## WF₆ adsorbed on the hydroxylated (101̄0) surface of wurtzite ZnO carrying 3.0 terminal OH, 3.0 bridging OH and 3.0 H₂O per nm², not dissociated, surface concentration 0.75E14 cm-2
r2SCAN+rVV10 results
remark: a bond of the surface opens
shortest bond from adsorbate F to surface Zn: 2.01 Å
shortest bond from adsorbate W to surface O: 1.77 Å
shortest hydrogen bond (O-H···F, from the surface's H to the acceptor): 1.60 Å
largest change in W-F bond length on adsorption: 0.266 Å